First-principles data

When hexagonal ScZrTc4 (P63mc, No. 186) is calculated with r²SCAN, the calculated bandgap is 0.00 eV. We ran r²SCAN on monoclinic ZnAlP2N5 (Cm, No. 8) and found that its atomic volume is 10.7 Å3/atom. When the (210) surface of rock-salt SnAs (Fm-3m) is calculated with r²SCAN, the surface formation energy is 0.51 J/m2. When rhombohedral Li2Ca8O9 (R-3m, No. 166) is calculated with r²SCAN, the D_calc is 3.24 g cm⁻³, the ΔE vs. competing phases is 8 meV per atom and the cohesive energy per atom is 5.40 eV per atom. When orthorhombic GeSe2 (001) (Fdd2, No. 43) is calculated with r2SCAN+rVV10, the surface formation energy is 0.31 J/m2. We ran r2SCAN+rVV10 on monoclinic As2Se3 (C2/m, No. 12) and found that its shear modulus μ is 20 GPa and its Young's modulus (Y) is 49 GPa. In experiments on As2Se3 (amorphous), the shear modulus is 7 GPa (solid-like (unrelaxed) modulus of the glass). In experiments on As2Se3 (amorphous, glass), the Young's modulus is 18.3 GPa. We ran r²SCAN on orthorhombic GeNS (Pbcn, No. 60) and found that its calculated bandgap is 2.25 eV. When orthorhombic K3CoO4 (Fmm2, No. 42) is calculated with r2SCAN+U, the shear modulus μ is 15 GPa and the Young's modulus (Y) is 40 GPa. When SrScInO4 (Pmc21) is calculated with r²SCAN, the atomic volume is 12.9 Å3/atom. We ran HSEsol on AgNiCoO4 (P2/m) and found that its atomic volume is 11.3 Å3/atom. When monoclinic Ga3BN4 (Cm, No. 8) is calculated with a calculation of effective masses (r2SCAN on HSE06's structure, without spin-orbit coupling), the splitting between the spin-up and spin-down conduction band minima is 0.00 eV, the energy of the next band above the CBM at the same k-point, relative to the CBM is 1.49 eV, the smallest energy separation to the next band among states near the valence band maximum is 0.13 eV, the effective hole mass m_h* along the direction of smallest mass is 0.35 mₑ, the highest hole effective mass in any crystal direction is 2.33 mₑ and the abs(E_v↑ − E_v↓) is 0.00 eV. When tetragonal CuBe2BS4 (102) (I-42m, No. 121) is calculated with r²SCAN, the surface formation energy is 0.61 J/m2.